r2SCAN ΔSCF run on amorphous InGaZnO4 of low density (5.24 g/cm³), In atom (with a share of the trapped electrons; neighbours O at 2.27, 2.41 and 2.46 Å; nearest metal Ga at 3.30 Å; 2.51 Å from the defect) at interstitial H (charge -1; as a hydroxyl; nearest metals Zn at 2.5 Å, In at 2.5 Å, In at 2.6 Å, Zn at 2.6 Å and In at 3.6 Å) (remark: not checked against measurements; a learned potential made the glass; metals trap two of the electrons, and in HSE06 such forms are almost never as stable as charge +1; includes a lasting rearrangement of the glass; without the cell's charged background, about 0.2 eV higher per unit of positive charge) finished: XPS chemical shift ΔE_b of the In 3d level relative to its mean in the defect-free film = -0.25 eV